Simulation summary

compound	symmetry	system	theory	remark	result
alpha-Al2O3	R-3c	Ge on Al's site next to Zr on Al's site, charge -1, spin 1/2, about C3 symmetry, nucleus: O with 4 Al at 1.81 to 2.02 Å, 4.2 Å from the atom with the most spin, mean of 3 alike	PBEsol on HSE06 geometries	-	a$_{iso}$(¹⁷O) -5.16 MHz; uniaxial hyperfine constant b of the oxygen-17 nucleus (A∥ = a + 2b) -0.47 MHz; net spin within the atom's Voronoi cell 0.003 electrons
monoclinic hafnium(IV) oxide	P2$_{1}$/c	Y–Nb defect pair (Y$_{\mathrm{Hf}}$–Nb$_{\mathrm{Hf}}$), charge +1, spin 1/2, about C1 symmetry, nucleus: O with 3 Hf at 2.03 to 2.16 Å, 2.74 Å from the atom with the most spin	PBEsol on HSE06 geometries	-	a$_{iso}$(¹⁷O) -6.18 MHz; uniaxial hyperfine constant b of the oxygen-17 nucleus (A∥ = a + 2b) -13.4 MHz; ¹⁷O NQCC -1.28 MHz; net spin within the atom's Voronoi cell 0.086 electrons
monoclinic zirconium(IV) oxide	-	Ti replacing Zr, charge -1, spin 1/2, about C1 symmetry, nucleus: O with 3 Zr at 2.13 to 2.23 Å and 1 Ti at 2.18 Å, 2.18 Å from the atom with the most spin	r2SCAN on HSE06 geometries	in a test radical the isotropic part was over 25% off the all-electron value	a$_{iso}$(¹⁷O) -0.43 MHz; uniaxial hyperfine constant b of the oxygen-17 nucleus (A∥ = a + 2b) -2.33 MHz